Nb4Ca3O12F2 (R-3m, No. 166) | r²SCAN | net magnetic moment μ: 0.00 Bohr magnetons per atom
Ba7PbLa16Cu4Pt4O40 (P1) | r2SCAN+U (remark: the magnetic order is undecided) | net magnetic moment μ: 0.06 Bohr magnetons per atom
FeMnGe (P3m1, No. 156) | r²SCAN (remark: the magnetic order is undecided) | net magnetic moment μ: 1.98 Bohr magnetons per atom
niobium ditelluride (R3m, No. 160) | r2SCAN+rVV10 (remark: the magnetic order is undecided) | net magnetic moment μ: 0.29 Bohr magnetons per atom
PtHfLa (I4/mmm, No. 139) | r²SCAN | net magnetic moment μ: 0.00 Bohr magnetons per atom
Y17CrZr6O36 (P1) | r²SCAN (remark: the magnetic order is undecided) | net magnetic moment μ: 0.05 Bohr magnetons per atom
Tl4TeCl2 (I-42d, No. 122) | r2SCAN+rVV10 | net magnetic moment μ: 0.00 Bohr magnetons per atom
SnTi4C3 (P6_3/mmc, No. 194) | r²SCAN | net magnetic moment μ: 0.00 Bohr magnetons per atom
HfNiF6 (Fm-3m, No. 225) | HSE06 (remark: the magnetic order is undecided) | net magnetic moment μ: 0.00 Bohr magnetons per atom
MgCdTe2 (P-4m2) | r2SCAN+rVV10 | net magnetic moment μ: 0.00 Bohr magnetons per atom
Sn12CoPb3Te16 (R3m, No. 160) | r2SCAN+rVV10 | net magnetic moment μ: 0.00 Bohr magnetons per atom
chalcopyrite lithium gallium telluride | r²SCAN | net magnetic moment μ: 0.00 Bohr magnetons per atom
TaCo4Al3 (I4/mmm) | r²SCAN | net magnetic moment μ: 0.28 Bohr magnetons per atom
holmium digallide (P6/mmm, No. 191) | r²SCAN (remark: 4f moments left out) | net magnetic moment μ: 0.00 Bohr magnetons per atom
BaLa2ZnO5 (I4/mcm) | r²SCAN | net magnetic moment μ: 0.00 Bohr magnetons per atom
Au2O7Se2 (Pba2, No. 32) | r2SCAN+D4 | net magnetic moment μ: 0.00 Bohr magnetons per atom